Calculated properties

Li6Mg3Zn (P21/m, monoclinic)
functional: DFT (r2SCAN)
volume: 18.8 Å³ per atom

Sr3Pt2Sb4 (C2/m, monoclinic)
functional: r²SCAN+rVV10
reflectivity for light of wavelength 450 nm: 44 %
reflectivity for light of wavelength 550 nm: 40 %
reflectivity for light of wavelength 633 nm: 40 %
reflectivity for light of wavelength 650 nm: 41 %